Simulation summary

| Crystal | Space group | System | Method | Result |
|---|---|---|---|---|
| Cd₂Hg₂S₃Se | P3m1 | - | Stillinger-Weber (force field) | volume 25.7 A^3/atom |
| InGaAlP3 | P3m1 | -2.25% uniaxial strain along [1-100] | WC | computed direct gap E_g,dir 0.818 eV |
| KNaTaNbO6 | Pmmm | - | vdW-DF | conduction-band effective mass 0.41 mₑ |
| Ca₅Si₃ | I4/mcm | lattice parameters set to La₅Si₃ values | DFT-PBEsol | nearest-neighbor distance averaged over all atoms 2.941 Å; avg. 1NN shell distance (Ca site) 3.292 Å |